According to r²SCAN+D3(BJ), a 2D slab of monoclinic NaAlP2Se6 (C2) (1 layer) has a CBM depth below vacuum of 3.7 eV.

According to GGA-PBEsol, a (0 1 0)-oriented monoclinic Ga6P5Sb surface (Cm) (17.6 Å film) has a CBM depth below vacuum of 4.4 eV.

At the MS-B86bl level, the (100) surface of SnSi3 (Pmmn) (10.1 Å film, hydrogen-capped) shows an IP of 4.8 eV.

At the HSE level, a (100)-oriented film of YZnSn2 (about 9 Å thick, with In for the outermost Sn) (remark: doubtful) shows a workfunction of 4.1 eV.